First-principles data

When K3Mg2PbBi3 (P2/c) is calculated with r2SCAN+rVV10, the calculated bandgap energy is 0.38 eV. We ran HSE06 on Cl8ThZr (I-4) and found that its calculated bandgap energy is 3.90 eV. When Ta3IrB6 (Pmm2) is calculated with PBE, the calculated bandgap energy is 0.00 eV. When BeMgTe4Zn2 (I-4) is calculated with DD-r2SCANH with spin-orbit coupling, the calculated bandgap energy is 2.92 eV. When AcH5Pt (P2_1) is calculated with r2SCAN, the calculated bandgap energy is 2.22 eV. When Cs5GdS4 (R3) is calculated with PBE, the calculated bandgap energy is 1.39 eV. We ran HSE06 on Na2O (I4/mmm) and found that its calculated bandgap energy is 3.19 eV. When CrO3Sr2 (Imm2) is calculated with r2SCAN+U, the calculated bandgap energy is 1.23 eV. When ordered BaPTe0.5S2.5 (P-1) is calculated with r2SCAN+rVV10, the calculated bandgap energy is 2.14 eV. When Gd4N2O3 (Cm) is calculated with PBE, the calculated bandgap energy is 1.41 eV. We ran r2SCAN+U on CdO3V (Pnma) and found that its calculated bandgap energy is 1.35 eV. We ran HSE06 on MoB2O6 (Pmn21) and found that its calculated bandgap energy is 4.42 eV.